Simulation summary

| formula | case | method | remark | E_f (q = +1) [eV] |
|---|---|---|---|---|
| self-trapped holes (a peroxide at charge +2) in amorphous In-Ga oxide (In:Ga = 1:1) | on atoms within a few Å of an O site at the top of the valence band, originally bonded to Ga at 1.85 Å, In at 2.02 Å, In at 2.22 Å, Fermi level at the conduction band minimum, against the perfect film | HSE06 hybrid DFT | a learned potential made the glass; not checked against measurements, and a related check on crystals missed; a single hole may be bound too weakly; one site in one model | 1.98 |